DFT results

Ta2InLuO8 (P2), +1.5% (001) biaxial strain by DFT (LDA) -> CBM effective mass 2.05 m_e
In2PAs (P-4m2) by GW (G₀W₀@PBE) -> calculated E_g^dir 0.815 eV
pyrite-type tin(IV) oxide (Pa-3), -1% (111) biaxial strain by DFT-PBEsol -> CBM effective mass 0.10 m_e [measured: unstrained SnO2 (rutile, P42/mnm): electron mass = 0.24 m_e]
AlGa2N2As (P3m1), +3.6% axial strain in the [11-20] direction by DFT-PBEsol -> mean density of states in a window of roughly ±0.2 eV centred on E_F 0.146 states/eV per atom, strain energy E_s 5.713 meV/atom, uniaxial tensile stress (negative in compression) 4.053 GPa
ordered Ga1.5Al0.5O3 (Cm), +0.75% axial strain in the [001] direction by DFT-PBE -> average volume per atom 11 A^3/atom
CdCa5O6 (Cm), -0.75% axial strain in the [100] direction by DFT (LDA) -> calculated energy band gap 2.3 eV
BiNaSe2 (Fd-3m) by PET-OMat-S (machine-learned potential) -> G_H 21.13 GPa, Young's modulus (Voigt–Reuss–Hill average) 53.09 GPa, highest phonon frequency at q = 0 for the cell used in the calculation 155.4 cm^-1, ΔE relative to the R-3m configuration 1.669 meV/atom, ν (Hill average) 0.256, longitudinal sound velocity v_l (polycrystalline) 3.310 km/s
WCo2 (P-3m1), on the lattice of WMo2 by DFT (LDA) -> mean density of states in a window of roughly ±0.2 eV centred on E_F 1.633 states/eV per atom, spin polarization near E_F -38.45 %, highest spin magnetic moment among all atomic sites 0.950 μ_B